| crystal | system | method | remark | result |
|---|---|---|---|---|
| hydroxylated (101) surface of α-cristobalite SiO2, 4.9 OH nm⁻², all single silanols | reaction O-H* + HfCp(NMe2)3 → O-Hf(NMe2)3* + CpH (first ligand exchange), 1.63 nm² surface cell | rev-vdW-DF2//r²SCAN+rVV10 | r2SCAN+rVV10 missed its lab check on barriers; a higher saddle may lie on the way; other bonds change too | backward barrier from the adsorbed products 1.29 eV |
| Si(111) whose top-layer Si atoms each carry one Cl | etch step (*Si)2SiCl2 + F2(g) → (*Si)SiCl2F + *SiF (F2 breaking the Si-Si back bond; once the site has reacted with 1 Cl2), 1.15 nm² surface cell | r²SCAN+rVV10 | this method missed its lab check on barriers; a lower path may exist; a structure isn't fully relaxed; an adsorbed atom starts beneath the surface; includes the strain of a crowded layer; other bonds change too | backward reaction barrier 8.03 eV |